DFT results

Ta on Hf's site near the interface of monoclinic HfO2(001) on amorphous SiO2, 1.0 Å into the monoclinic HfO2 from interface 2, at a site bonded to 7 O
functional: HSE06
remark: one site in one model; this method missed its lab check
181Ta isotropic hyperfine interaction at the main spin-bearing atom, charge state -1: -307.2 MHz